Simulation summary

We ran ωB97M-V/C-PCM//B3LYP-D4 on the aqueous cleavage of the Si-O bond of Si(CH3)(OH)2-OSi(OH)3 (a cluster model of a low-k organosilicate) by water (helped by H3PO4) (3 further explicit waters, etchant at 1 mol/L, direct path with no adduct) (remark: this method missed its lab check; the change with temperature is unreliable) and found that its log10 of the Eyring rate per bond in s⁻¹ (80 °C, 1 mol/L of etchant) is -2.3 and its log10 of the Eyring rate per bond in s⁻¹ (160 °C, 1 mol/L of etchant) is -1.8.
We ran PBE0-D3(BJ)/SMD//B3LYP-D4 on the reaction of HF with In(OH)2(H2O)–AsH2 (model compound for InAs) that cleaves the In–As linkage in aqueous solution (3 extra explicit H2O, [etchant] = 1 M, incoming ligand coordinates to the metal first) (remark: this method missed its lab check; the change with temperature is unreliable; the metal has fewer neighbors than in many solids, so may react far more easily than its film; the metal may hold too few waters; ωB97M-V's barriers on metals are below measured ones) and found that its log10 of the Eyring rate per bond in s⁻¹ (80 °C, 1 mol/L of etchant) is -1.2.